DFT results

Calculations on Ti2Pt2GeC (R3m) with DFT (LDA) (remark: doubtful) yield a mean clamped-ion dielectric constant of 20.01 and a direction-averaged n(0) of 4.473.
With r²SCAN-L, we obtain for trigonal CdMg5S5Se (P3m1) a hole effective mass m_h* harmonically averaged over directions of 0.763 m_e.